Simulation summary

* V₂TiSi₂C₅ in No. 156, (0001)-plane biaxial strain: +0.5%: mBEEF calculated band gap 0.0 eV
* vanadium monotelluride in No. 63, under uniaxial strain of +2.4% in the [100] direction, other dimensions fixed: LDA total magnetic moment per atom 0.0 Bohr magnetons per atom
* GdAsO4 in I41/a, on the lattice of GdTaO4: r2SCAN electron effective mass m* 1.40 m₀
* COSe in R3m, +4.5% biaxial strain in the (10-10) plane: DD-r2SCANH calculated band gap 7.6 eV
* TiCu2Al in P63/mmc: r2SCAN-L electronic density of states near the Fermi level (within about 0.2 eV) 0.449 states/eV per atom
* Nb₄InSnC₂ in No. 187: GAM volume per atom 16 Å^3/atom
* Hg₃Zn₅S₆Te₂ in No. 156, uniaxial strain ∥ [0001]: +0.5%: r2SCAN strain energy 0.177 meV per atom, stress along the uniaxial loading direction (positive for tension) 0.466 GPa
* NaSbS2 in P4/mmm: PBEsol formation enthalpy -0.6 eV/atom
* BaSrMg₅Hg₅ in No. 47: PBEsol electronic density of states near the Fermi level (within about 0.4 eV) 0.502 states/eV per atom
* 2H delafossite cuprous aluminate, under uniaxial strain of +2.4% in the [112̄0] direction, other dimensions fixed: HSE06 calculated band gap 3.4 eV
* C12H10Cl2ZnN2O4 in P-1: r2SCAN calculated smallest valence-to-conduction band gap at the same k-point 2.975 eV
* Sc₄Ag₂TlAl in No. 166: PET-OMat-S (machine-learned potential) bulk elastic modulus 74 GPa
* MoAlO₂ in No. 166: optB88-vdW electronic density of states near the Fermi level (within about 0.2 eV) 0.269 states/eV per atom, average Fermi velocity 6.433 10⁵ m/s
* Ba₃GeO in No. 221: PBEsol (remark: without LO-TO splitting) highest Γ-point phonon frequency 192 cm^-1
* fcc argon in No. 225: HSE06+D3 calculated band gap 10.2 eV [experiment: band gap = 14.3 eV (solid, solid, not at room temperature)]
* BaTa4S6 in P4/mmm: vdW-DF3-opt2 electronic density of states near the Fermi level (within about 0.4 eV) 0.319 states/eV per atom
* LaB6 in Pm-3m: rSCAN calculated band gap 0.0 eV
* MgCoIrSn in No. 216, (110)-plane biaxial strain: -1.5%: PBEsol total magnetic moment per atom 0.1 Bohr magnetons per atom
* Nb3C2 in Cmcm: PBEsol ρ 8.148 g/cm3, ⟨d_NN⟩ 2.167 Å, a-axis length 3.127 Å, lattice parameter b 10.14 Å, lattice constant c 7.783 Å, avg. NN distance at the Nb site (4 neighbors) 2.255 Å
* Ta₃B₄ in No. 71, under uniaxial strain of +1.5% in the [001] direction, other dimensions fixed: PBEsol electronic density of states near the Fermi level (within about 0.2 eV) 0.262 states/eV per atom, strain energy 4.075 meV per atom, stress along the uniaxial loading direction (positive for tension) 8.439 GPa
* Pb₃Te₂Br₂ in No. 12: PBEsol avg. NN distance at the Te site (5 neighbors) 3.166 Å
* InSnO₃ in No. 162: SevenNet-0 (machine-learned potential) bulk elastic modulus 65 GPa
* Rh₂Au₄In₇Sn in No. 6: PET-OMat-S (machine-learned potential) G_Hill 17.32 GPa, polycrystalline Young's modulus (Hill) 47.79 GPa, polycrystalline Poisson's ratio ν (Hill average) 0.380, longitudinal sound velocity v_l (polycrystalline) 3.009 km/s, transverse wave speed c_T in a polycrystalline solid 1.324 km/s, elastic Debye temperature θ_D 156.5 K
* Fe2B in I4/mcm, at 4.5 GPa: PBEsol total magnetic moment per atom 1.0 Bohr magnetons per atom [experiment: Fe2B (CuAl2 type, I4/mcm) at ambient pressure: saturation moment per atom = 1.27 μB]